DFT results

r2SCAN+SOC run on TiAuAl in #216, (110)-oriented surface, 10.7 Å thick layer (remark: doubtful: it includes the strain energy of another functional's geometry) finished: surface energy = 2.0 J/m2
r2SCAN+rVV10 run on Ni3GaTe2 in #194, free-standing 2D crystal, 4L finished: cleavage energy = 0.5 J/m2
TASK run on Zr2RuPd in #123, neutral antisite Zr on the Pd sublattice (ZrPd), 32-site supercell finished: density of states within about 0.4 eV of the Fermi level = 0.767 states/eV per atom
PBEsol run on FeCo2 in #12, (110)-oriented surface, 10.2 Å thick layer finished: surface energy = 2.9 J/m2
PBEsol run on TlMnSbI6 in #149, (11-20)-oriented surface, 11.3 Å thick layer finished: surface energy = 0.1 J/m2
r2SCAN run on HfWCr4 in #216 finished: density of states within about 0.4 eV of the Fermi level = 0.972 states/eV per atom
HSE06 run on In2S3 in #9 finished: formation energy = -0.6 eV/atom [experimental value: In2S3 (I41/amd): formation enthalpy = -356 kJ/mol]
r2SCAN run on GeSbTe3, As replacing Ge (AsGe) in a sheet, 14.3% As-doped finished: height between the outermost atoms = 7.268 Å, mean distance from the doped site to its 3 nearest neighbours = 2.762 Å, change in area per atom = 0.576 %
PET-OMat-S (machine-learned potential) run on Nb2GaC in #166 finished: formation energy = -0.5 eV/atom
HSE06 run on Ra2TeH2, thin (101)-oriented layer, approximately 8 Å thick, indexed in the ordered unit cell, with I on the outermost H sites finished: computed band gap = 2.9 eV
r2SCAN run on LiLa2FeO6 in R-3, Au substituting for Fe, 1 in 4 (remark: not the ground state) finished: lattice constant a = 5.498 Å, lattice constant c = 13.17 Å, mean distance from the doped site to its 6 nearest neighbours = 1.977 Å, change in volume per atom = 2.538 %
HSE12 run on Sr2Ca2Bi2S in #139, (100)-oriented surface, 5.2 Å thick layer finished: ionization potential = 3.8 eV
r2SCAN run on Ni6SbTe2 in #107, Br replacing Te (BrTe) (8-fold site), 1 in every 8 substituted finished: substitution energy = 1.3 eV
PBEsol run on Co4PdNi in #187 (remark: without LO-TO splitting) finished: highest zone-center phonon = 315 cm-1
PBEsol run on YMn2PN in #63 (remark: doubtful: it relaxed to a cell whose proportions differ from the given one's by over 8%) finished: volume = 12 Å³/atom
HSE06 run on Cs2PtF6 in #164 finished: volume = 20 Å³/atom
r2SCAN run on GaO in #71, (010)-oriented surface, 4.0 Å thick layer finished: surface energy = 0.5 J/m2
PET-OMat-S (machine-learned potential) run on TaIrRhZn in #119 finished: shear modulus (Hill average) = 86.17 GPa, Young's modulus (Hill average) = 229.7 GPa, elastic constant C11 = 298.2 GPa, elastic constant C12 = 171.3 GPa, elastic constant C13 = 205.3 GPa, elastic constant C33 = 306.8 GPa
r2SCAN run on AgCu7 in #65, In replacing Ag (InAg), 1 in every 4 substituted finished: density of states within about 0.4 eV of the Fermi level = 0.287 states/eV per atom
r2SCAN run on FrZnBi in #187, (11-20)-oriented surface, 11.7 Å thick layer finished: computed band gap = 0.7 eV
PET-MAD-S 1.6 (machine-learned potential) run on ScPt2In in #123, (110)-oriented surface, 21.9 Å thick layer finished: surface energy = 1.0 J/m2
PET-MAD-S 1.6+D3(BJ) (machine-learned potential) run on Mo2SSe2Te in C2/m finished: lowest optical phonon at the zone centre (negative if imaginary) = 18.50 cm⁻¹
r2SCAN run on K3TaSeTe3 in #160, neutral antisite Ta on the Te sublattice (TaTe), relative to the pure elements, supercell of 32 atoms finished: formation energy = 7.6 eV
HSE06 run on Mg3Y3Pd2Au in #189, (10-10)-oriented surface, 6.4 Å thick layer finished: work function = 3.1 eV